DFT results

Formula, Symmetry, Method, Remark, Net moment [μB/atom]
ZnBe3Te4, "P-43m, cubic", r²SCANh, -, 0.00
Ga8SbBr8Cl7, P1, rev-vdW-DF2, -, 0.00
(H3O)PbFe5(HSO4)6(SO4)6, "P1, triclinic", r²SCAN+U+rVV10, the magnetic order is undecided, 0.07
Pr2Te3O12, "P-3m1, trigonal", DFT (r2SCAN), 4f moments left out, 0.00
Ta2SbO6F3, "C2, monoclinic", DFT (r2SCAN), -, 0.00
Li2Ba3B12Se3, "P-4m2, tetragonal", DFT (r2SCAN), -, 0.00
FeOsO4, C2/m, DFT (r2SCAN), -, 0.00
HfCoAuZn, "I-4m2, tetragonal", DFT (r2SCAN), -, 0.00
Zn2Ti5O12, "C2/m, monoclinic", DFT (r2SCAN), -, 0.00
AlZr2O4(AsO4), "I-4, tetragonal", DFT (r2SCAN), -, 0.00
Ba4O(O2)3, "C2/m, monoclinic", hybrid DFT (HSE06), -, 0.00
Ta7Al, "Im-3m, cubic", DFT (PBEsol), -, 0.00